First-principles data

[HISS] Cs2SnBrI3 (Immm), (100) surface, 8.6 Å film: theoretical min. direct gap = 2.026 eV
[DFT-LDA] FrTl2Cl3 (I4/mmm), neutral Cl vacancy (next to 1 Fr and 5 Tl), 30-atom cell: theoretical widest band gap in the vicinity of the Fermi level = 2.382 eV, theoretical E_LUMO − E_HOMO = 0.118 eV
[HSE06 hybrid DFT] Pb2SnS3 (Imm2): theoretical band-gap energy = 0.52 eV
[DFT (PBEsol)] Sr2Nb2O7 (C2/m), (1 1 0) face, 5.6 Å thick layer: VBM depth below vacuum = 6.49 eV